At the HSE06 level, Hf incorporated on the Y sublattice adjacent to N incorporated on the O sublattice (Hf$_\text{Y}$–N$_\text{O}$) in cubic Y$_2$O$_3$ (Ia$\bar{3}$) (charge -1, spin 1/2, on the Y site with 6 O at a mean 2.28 Å, about C1 symmetry, nucleus: O with 4 Y at 2.21 to 2.28 Å, 4.15 Å from the atom with the most spin) shows a principal ¹⁷O hyperfine value (smallest in size) of -11.5 MHz, a principal ¹⁷O hyperfine value (middle in size) of -11.9 MHz, a principal ¹⁷O hyperfine value (largest in size) of -21.6 MHz and a core-polarization part of the isotropic ¹⁷O hyperfine coupling of 2.04 MHz.
According to r2SCAN, an O atom (bonded to 2 In and 1 Ga; 2.87 Å from the defect) at interstitial H (charge +1; as a hydroxyl; nearest metals Ga at 2.5 Å, In at 2.7 Å, Ga at 2.9 Å, In at 3.1 Å and Zn at 3.1 Å) in a-InGaZnO$_4$ model prepared by cooling at 3 K/ps (remark: such values missed their lab check; a learned potential made the glass) has a quadrupole coupling C_Q of ¹⁷O of 5.17 MHz and a field-gradient asymmetry η of 0.25.
At the ωB97M-V//ωB97X-D3(BJ) level, the gas-phase dissociative electron attachment e⁻ + Sc(OH)(OEt)2 → Sc(OH)(OEt)⁻ + OEt (remark: not checked against measurements; a structure keeps a stray imaginary mode) shows a thermochemical threshold energy at 0 K of 4.18 eV.
At the r2SCAN on r2SCAN+rVV10 geometries level, one N2 molecule in non-crystalline Zr$_2$Al$_2$O$_7$ (bottleneck geometry for a single cell: centre to nearest atom of the empty glass 1.51 Å, shortest guest–glass separation N···O 2.17 Å) (remark: not checked against measurements; a learned potential made the glass; bonds of the glass change; for the intact gas, which may also react with the glass; the gas is partly an ion, which semilocal DFT favours; a lower path may be missing) shows a barrier to permeation (highest point of the easiest path through the glass, relative to the free gas) of 6.09 eV and a barrier to diffusion (highest point of the easiest path through the glass, relative to the lowest site) of 3.94 eV.
According to r2SCAN, a free-standing 1.19 nm thick (111) film of Ag (Fm-3m) (5 atomic layers, with 6.9 F atoms/nm² adsorbed in an ordered layer on the top face, 300 K, current along [10-1]) (remark: not checked against measurements) has a ballistic conductance per width (Fermi level shifted by -0.2 eV) of 9.91 G₀/nm, a ballistic conductance per width (Fermi level shifted by -0.1 eV) of 9.85 G₀/nm, a ballistic conductance per width (Fermi level shifted by +0.1 eV) of 10.1 G₀/nm and a ballistic conductance per width (Fermi level shifted by +0.2 eV) of 9.90 G₀/nm.
According to r2SCAN ΔSCF on r2SCAN+rVV10 geometries, an O atom (in C5HF6O2; bonded to C, and to 2 Hf of the surface) of reacted hexafluoroacetylacetone (enol) (split into C5HF6O2 (on Hf and O) and H (on O)) on clean m-HfO$_2$(001) (0.95 nm⁻² coverage) (remark: not checked against measurements; the surface is metastable, as it has a lower form; other products may be lower) has a core-level O 1s binding-energy shift (relative to O bonded to C in gaseous Hhfac) of -1.63 eV, an initial-state part of the O 1s shift (relative to O bonded to C in gaseous Hhfac) of -0.24 eV and a final-state (screening) part of the O 1s shift (relative to O bonded to C in gaseous Hhfac) of -1.39 eV.
According to HSE06 on r2SCAN geometries, a Zn atom (bonded to 4 O; to 5 O without the defect; 2.85 Å from the defect) at an O vacancy (charge +2; the missing O was bonded to 1 Ga and 3 Zn; nearest metals Zn at 1.7 Å, Ga at 2.3 Å, Ga at 2.6 Å, Zn at 2.8 Å and Zn at 2.8 Å) in a-In–Ga–Zn–O with cation ratio In:Ga:Zn = 1:3:6 (remark: such values missed their lab check; a learned potential made the glass; includes a lasting rearrangement of the glass; the sign means little, as η is near 1) has a quadrupole coupling C_Q of ⁶⁷Zn of -21.7 MHz.
At the rev-vdW-DF2 level, TaBr adsorbed on the Si-terminated TaSi$_2$(10$\bar{1}$2) surface precovered with 15.7 Si atoms/nm² (1.53 nm² surface supercell) (remark: the layer has a lower arrangement that the search missed; the layer is metastable) shows a net Bader charge on the adsorbate of 0.53 e, a work function change on adsorption of 0.12 eV and a highest harmonic wavenumber of the adsorbate of 217 cm-1.
At the HSE06 ΔSCF on r2SCAN+rVV10 geometries level, an F atom (bonded to Si of the surface; F-surface Si 1.60 Å) of reacted ClF3 (split into Cl (on Si), 2 × F (on Si) and Cl2FSi (with Cl2Si from the slab, with no bond to the surface)) on Cl-terminated Si(111) (one Cl per top-layer Si atom) (0.87 nm⁻² coverage) (remark: other products may be lower) shows a core-level F 1s binding energy (from the vacuum level of the adsorbate-free surface, calibrated to one measured line) of 690.85 eV.
At the r2SCAN ΔSCF level, a Ga atom (with a share of the trapped electrons; neighbours O at 1.93, 1.98 and 1.98 Å; nearest metal In at 2.66 Å; 1.83 Å from the defect) at an O vacancy (charge 0; the missing O was bonded to 1 In and 2 Ga; nearest metals In at 1.8 Å, Ga at 1.8 Å, Ga at 3.0 Å, Ga at 3.1 Å and Ga at 3.5 Å) in amorphous In-Ga oxide (In:Ga = 1:5) (remark: not checked against measurements; a learned potential made the glass) shows a core-level Ga 2p binding-energy shift (relative to its element's mean in the defect-free film) of -0.02 eV.
According to PBEsol, zinc blende AlN with Ca on 2.08% of the cation sites and O on 2.08% of the anion sites (stress-free, one quasi-random Al47CaN47O cell) (remark: not checked against measurements) has a lattice constant a of 4.392 Å.
At the r2SCAN+rVV10 with PBEsol's Born charges and ε∞ level, TiO$_2$ in the rutile structure with Ti partially replaced by Zn and Ta (1 and 2, respectively, in 16 formula units) (Cm symmetry, lowest in energy of the configurations tested, zero-stress cell, axes as in ideal rutile (a ≤ b), single domain at constant strain and 0 K) (remark: this method missed its lab check; the rutile cell can't hold a distortion that may lower it; functionals disagree on how polar it is; seems to include a switch that may be irreversible; the cell is polar, so this may be a frozen ferroelectric's response; undoped rutile TiO2 comes out much too soft) shows a permittivity between fields of ±1 MV/cm (along c) of 246, a polarization induced by 1 MV/cm (along c, in the stiffer sense) of 15.99 μC/cm², an energy density stored at 1 MV/cm (along c, in the stiffer sense) of 6.83 J/cm³, a polarization induced by 1 MV/cm (along c, in the softer sense) of 27.38 μC/cm² and an energy density stored at 1 MV/cm (along c, in the softer sense) of 8.97 J/cm³.
According to HISS, S on Si's site with added H near the interface of SiO2 on Si(001) (4.0 Å into the Si from interface 1) (remark: one site in one model; shallow levels aren't counted) has a stable charge across the gap of Si of 1 e.
According to r2SCAN ΔSCF on HSE06 geometries, a Si atom (bonded to 1 H at 1.42 Å and 3 O at 1.61 to 1.66 Å; bonded to the added H; 1.1 Å into the amorphous SiO2 from the interface) at an O vacancy with added 2 H (charge 0; 0.3 Å into the amorphous SiO2 from the interface) in a stack of orthorhombic Hf0.5Zr0.5O2(100) on amorphous SiO2 (remark: atoms' shifts narrowly missed their lab check; one small model of the interface; the alloy is an ordered stand-in; atoms move off their sites; the frozen core made Si's shifts 12% too large in test molecules) has a core-level Si 2p binding-energy shift (relative to the mean line inside the amorphous SiO2 without the defect) of -0.60 eV.
At the r2SCAN+rVV10 level, initially bare α-quartz SiO2(0001), closed by siloxane bridges, after replacing 3.5 O per nm² by S (surface unit cell of 1.44 nm²) (remark: from a provisional projection) shows a mean S-Si ICOHP (added S bonded to 2 Si) of -7.05 eV and a mean S-Si bond order ICOBI (added S bonded to 2 Si) of 0.90.
According to harmonic transition-state theory on rev-vdW-DF2, the elementary step CH$_3$* → CH$_2$* + H* over Rh(211) in the presence of 7.5 preadsorbed CH$_3$ species per nm² (1.07 nm² surface supercell) (remark: this method missed its lab check on clean surfaces' barriers; an adsorbed state may be short-lived; the layer rearranges into a higher form than its reference, and a lower one may exist) has a log10 of the backward rate constant in s⁻¹ (300 °C, per site at unit coverages) of 8.5.
According to optB88-vdW//rev-vdW-DF2, the transfer of one iodine atom from SiH$_2$I$_2$* to the surface, leaving SiH$_2$I*, on Ni/Si-terminated NiSi(111) at an initial coverage of 7.8 Ni* per nm² (1.16 nm² surface supercell) (remark: not checked against measurements; the surface itself rearranges; an adsorbate has partly split; an adsorbed state may be short-lived; it may split as it lands; a bond is so stretched that an adsorbate may be little more than its pieces) has a reaction energy (each species adsorbed separately) of -0.35 eV.
According to r2SCAN+rVV10 on rev-vdW-DF2 geometries, an ordered monolayer of the sulfonic acid C12H26O3S (R-SO3H → RSO3* + H*, R = dodecyl, H* on a surface anion) on uncovered (110) surface of GeO$_2$ with the rutile structure (remark: not checked against measurements; sensitive to the slab's thickness; a small difference, which magnifies errors; at one density or more, not every molecule is bonded to the surface) has a reaction energy per added molecule (on going from 3.74 to 4.20 per nm², negative if favourable) of -0.7 eV.
According to r2SCAN on HSE06 geometries, C on N's site next to a vacancy of N in BN (F-43m) (charge -1, spin 1/2, about Cs symmetry, nucleus: B with 3 N at 1.53 to 1.64 Å, 2.62 Å from the atom with the most spin, mean of 2 alike) has a quadrupole coupling eQVzz/h of ¹¹B of -0.67 MHz and a net spin on the atom (in its Voronoi cell) of 0.168 electrons.
At the PBEsol on HSE06 geometries level, C on Ge's site next to a vacancy of Ge in diamond-cubic Ge (Fd-3m) (at the measured lattice, charge -1, spin 1/2, about Cs symmetry, nucleus: Ge with 1 C at 1.99 Å and 3 Ge at 2.48 to 2.51 Å, 1.99 Å from the atom with the most spin, mean of 3 alike) (remark: sensitive to the k-mesh; the isotropic part lacks core polarization) shows an isotropic ⁷³Ge hyperfine coupling a of 5.55 MHz and an axial ⁷³Ge hyperfine coupling b (A∥ = a + 2b) of -0.04 MHz.
At the LAK on r2SCAN geometries level, an O atom (bonded to 4 Zn at 1.93 to 1.99 Å) in amorphous Ga-Zn oxide (Ga:Zn = 1:2) (defect-free, quenched sample 3) (remark: such values missed their lab check; a learned potential made the glass) shows a quadrupole coupling C_Q of ¹⁷O of -2.07 MHz.
At the r2SCAN level, an O atom (bonded to 2 Ga and 1 Zn; 3.65 Å from the defect) at interstitial H (charge -1; as a hydroxyl; nearest metals Zn at 2.7 Å, In at 2.7 Å, In at 3.1 Å, Zn at 3.2 Å and Ga at 3.3 Å) in a-In–Ga–Zn–O with cation ratio In:Ga:Zn = 1:4:1 (remark: such values missed their lab check; a learned potential made the glass; metals trap two of the electrons, and in HSE06 such forms are almost never as stable as charge +1) shows a quadrupole coupling C_Q of ¹⁷O of 4.73 MHz and a field-gradient asymmetry η of 0.30.
At the r2SCAN+rVV10 level, a vacuum-separated ZrO$_2$ (011) slab containing 8 cation planes and constructed from the non-centrosymmetric orthorhombic structure (space group Pca2_1) (polar axis ∥ c, 3 O_ads (peroxide)/38 Å² on each face) (remark: not checked against measurements; includes the effect of the field from its faces' net charge; the bare film is only metastable) shows an energy change from the bare film (per O added as a peroxide, taking up O2, negative if favorable) of 0.349 eV.
At the binary-encounter-Bethe (BEB) theory on G0W0 levels//ωB97X-D3(BJ) level, gaseous Me2SO (name: dimethyl sulfoxide) (remark: not checked against measurements) shows an electron-impact ionization rate coefficient (Maxwellian electrons, kT = 2 eV) of 2.6e-16 m³/s, an electron-impact ionization rate coefficient (Maxwellian electrons, kT = 3 eV) of 2.1e-15 m³/s, an electron-impact ionization rate coefficient (Maxwellian electrons, kT = 5 eV) of 1.4e-14 m³/s and an electron-impact ionization rate coefficient (Maxwellian electrons, kT = 10 eV) of 7.3e-14 m³/s.